CrK$_{2}$S$_{2}$ (No. 71)
functional: HSE06
calculated least direct gap: 2.79 eV